β-Si3N4(0001) with 6.0 OH and 6.0 NH per nm², one impact of a neutral 25 eV Ar atom, incident along the normal, on a line that passes 1.51 Å from H 1.1 Å above the top and 0.44 Å from H 0.5 Å above the top, slab at 0 K, depths below the host's highest atom, negative above it by r²SCAN molecular dynamics (remark: one trajectory, not a mean) → slab KE at t = 39.9 fs 8.54 eV, slab KE at t = 59.6 fs 6.59 eV, slab KE at t = 94 fs 5.62 eV, slab KE at t = 122.6 fs 8.31 eV, slab KE at t = 149.9 fs 7.47 eV, slab KE at t = 177.1 fs 6.85 eV
hydroxylated monoclinic HfO2(-111), with 2.3 terminal OH, 2.3 bridging OH and 2.3 H2O per nm², one impact of a neutral 50 eV Ar atom, incident along the normal, aimed at a point 0.1 Å from the highest Hf atom, on a line that passes 1.78 Å from O 1.0 Å below the top and 0.10 Å from Hf 2.1 Å below the top, slab at 0 K, depths below the host's highest atom, negative above it by r²SCAN molecular dynamics (remark: the pseudopotentials make the closest collision's repulsion too high; the total energy wasn't well conserved; one trajectory, not a mean) → slab KE at t = 0.8 fs 0.00 eV, slab KE at t = 5 fs 0.00 eV, slab KE at t = 9.2 fs 0.00 eV, slab KE at t = 13.4 fs 0.04 eV, slab KE at t = 17.6 fs 0.42 eV, slab KE at t = 23.1 fs 8.81 eV